DFT results

Within r²SCAN, NiPdIn2 (Fm-3m) is found to have a states at the Fermi level per eV per atom of its element (Ni 3d) of 0.53, a states at the Fermi level per eV per atom of its element (Pd 4d) of 0.19, a states at the Fermi level per eV per atom of its element (In 5s) of 0.057 and a states at the Fermi level per eV per atom of its element (In 5p) of 0.26.

rhombohedral Ni12DyB6 (R-3m) was studied in r²SCAN, where its states at the Fermi level per eV per atom of its element (Dy 5d) equals 0.39, its states at the Fermi level per eV per atom of its element (Ni 3d) equals 0.50 and its states at the Fermi level per eV per atom of its element (B 2p) equals 0.27.

tetragonal BiHfCa (P4/nmm) was studied in r²SCAN+rVV10, where its states at the Fermi level per eV per atom of its element (Ca 3d) equals 0.084, its states at the Fermi level per eV per atom of its element (Hf 5d) equals 0.66, its states at the Fermi level per eV per atom of its element (Bi 6s) equals 0.003 and its states at the Fermi level per eV per atom of its element (Bi 6p) equals 0.039.

Within r²SCAN, tetragonal Cu4SrAsP2 (P4/mmm) is found to have a states at the Fermi level per eV per atom of its element (Sr 4d) of 0.15, a states at the Fermi level per eV per atom of its element (Cu 3d) of 0.17, a states at the Fermi level per eV per atom of its element (As 4s) of 0.021, a states at the Fermi level per eV per atom of its element (As 4p) of 0.61 and a states at the Fermi level per eV per atom of its element (P 3p) of 0.36.

CaBe2Ge2-type Pt2LaGe2 was studied in r²SCAN, where its states at the Fermi level per eV per atom of its element (La 5d) equals 0.72, its states at the Fermi level per eV per atom of its element (La 4f) equals 0.10, its states at the Fermi level per eV per atom of its element (Pt 5d) equals 0.37, its states at the Fermi level per eV per atom of its element (Ge 4s) equals 0.068 and its states at the Fermi level per eV per atom of its element (Ge 4p) equals 0.39.

Within r²SCAN, Zr5CN4 (R-3m) is found to have a states at the Fermi level per eV per atom of its element (Zr 4d) of 0.46, a states at the Fermi level per eV per atom of its element (C 2p) of 0.12 and a states at the Fermi level per eV per atom of its element (N 2p) of 0.11.

Within r²SCAN, rhombohedral RhZnBi2O6 (R3) is found to have a states at the Fermi level per eV per atom of its element (Bi 6s) of 0.055, a states at the Fermi level per eV per atom of its element (Bi 6p) of 0.050, a states at the Fermi level per eV per atom of its element (Zn 3d) of 0.019, a states at the Fermi level per eV per atom of its element (Rh 4d) of 0.98 and a states at the Fermi level per eV per atom of its element (O 2p) of 0.18.

monoclinic Pd2CuTe4 (C2/m) was studied in r²SCAN, where its states at the Fermi level per eV per atom of its element (Cu 3d) equals 0.17, its states at the Fermi level per eV per atom of its element (Pd 4d) equals 0.43, its states at the Fermi level per eV per atom of its element (Te 5s) equals 0.036 and its states at the Fermi level per eV per atom of its element (Te 5p) equals 0.64.

HfPdAl (P-62c) was studied in r²SCAN, where its states at the Fermi level per eV per atom of its element (Hf 5d) equals 0.72, its states at the Fermi level per eV per atom of its element (Pd 4d) equals 0.14 and its states at the Fermi level per eV per atom of its element (Al 3p) equals 0.21.

orthorhombic Zn5AuBa6 (Cmmm) was studied in r²SCAN, where its states at the Fermi level per eV per atom of its element (Ba 5d) equals 1.00, its states at the Fermi level per eV per atom of its element (Au 5d) equals 0.062 and its states at the Fermi level per eV per atom of its element (Zn 3d) equals 0.006.

Within r²SCAN, LaRhSi2 (Cmcm) is found to have a states at the Fermi level per eV per atom of its element (La 5d) of 0.61, a states at the Fermi level per eV per atom of its element (La 4f) of 0.078, a states at the Fermi level per eV per atom of its element (Rh 4d) of 0.41 and a states at the Fermi level per eV per atom of its element (Si 3p) of 0.32.

cubic Pt3LaS4 (Pm-3n) was studied in r²SCAN, where its states at the Fermi level per eV per atom of its element (La 5d) equals 0.11, its states at the Fermi level per eV per atom of its element (La 4f) equals 0.13, its states at the Fermi level per eV per atom of its element (Pt 5d) equals 0.54 and its states at the Fermi level per eV per atom of its element (S 3p) equals 0.25.